Ba₂SrPbF₄Cl₂I₂ (#6) by PBEsol -> mean distance from Sr to its 4 nearest neighbours 2.520 Å, mean distance from Pb to its 4 nearest neighbours 2.511 Å